Computed values

DFT (r2SCAN) gives common salt (space group Fm-3m) (shear plane (110), shear direction [1-10], remaining stresses zero) (remark: past the first instability in r2SCAN) a separation of the sodium–chlorine neighbours most extended by the load when sheared to 14.9% strain of 3.075 Å, a separation of the sodium–chlorine neighbours most extended by the load when sheared to 15.8% strain of 3.095 Å, a separation of the sodium–chlorine neighbours most extended by the load when sheared to 16.6% strain of 3.115 Å, a separation of the sodium–chlorine neighbours most extended by the load when sheared to 17.5% strain of 3.135 Å, a separation of the sodium–chlorine neighbours most extended by the load when sheared to 18.4% strain of 3.155 Å and a separation of the sodium–chlorine neighbours most extended by the load when sheared to 19.2% strain of 3.176 Å.